DFT results

Mg2LiSc3In2 in P-4m2 | GGA-PBEsol | enthalpy of formation -0.30 eV atom⁻¹
ZrNb2MoN4 in P2/m | WC | enthalpy of formation -1.33 eV atom⁻¹
cubic tantalum(IV) carbide | RPBE | enthalpy of formation -0.65 eV atom⁻¹; vs observed: formation enthalpy = -143.6 kJ/mol (298 K)
TiTaGeSi3 in C2 | GGA-PBEsol (remark: doubtful: it includes the strain energy of another functional's geometry) | enthalpy of formation -0.55 eV atom⁻¹
Si5C4Ge in Imm2 | PET-OMat-S (machine-learned potential) | enthalpy of formation 0.00 eV atom⁻¹
Co3Ag in P-6m2 | r²SCAN (remark: doubtful: it includes the strain energy of another functional's geometry) | enthalpy of formation 0.27 eV atom⁻¹
Ge2Sb2Se5 in Cm | DFT-LDA (remark: doubtful: it includes the strain energy of another functional's geometry) | enthalpy of formation -0.18 eV atom⁻¹
SnHf2SiO8 in Pm | SevenNet-0+D3(BJ) (machine-learned potential) | enthalpy of formation -2.87 eV atom⁻¹